Formula	Symmetry	Method	Result
Ag3ZnGa7	C2/m	r²SCAN	average Bader charge of Ag -0.18 e; average Bader charge of Zn -0.02 e; average Bader charge of Ga 0.08 e
Al3BN4	Cm	r²SCAN	m_h* along b 0.86 m0; m_h at 12° to [100] 2.5 m0; hole mass 12° off the ab-plane normal 4.2 m0
SrSiN2	No. 15	r²SCAN	average Bader charge of Sr 1.50 e; average Bader charge of Si 3.12 e; average Bader charge of N -2.31 e
C18H15ClN2O2S	P-1	r²SCAN+rVV10 shifted to the HSE06 gap	direct absorption onset at α = 1 μm⁻¹ 3.87 eV; calculated E_onset − E_g 0.07 eV; direct absorption onset at α = 10 μm⁻¹ 3.90 eV; direct optical absorption coefficient α at λ = 589 nm 0.00 per μm; η_max of an ideal 0.5 μm thick solar cell (direct transitions only) 0.1 %